According to r2SCAN+rVV10 with HSE06 band edges, the orthorhombic BeSiN2(100)/TiO2(100) [P42/mnm] heterojunction has a VBO (BeSiN2 − TiO2) of 0.36 eV and a CBO (BeSiN2 − TiO2) of 3.49 eV.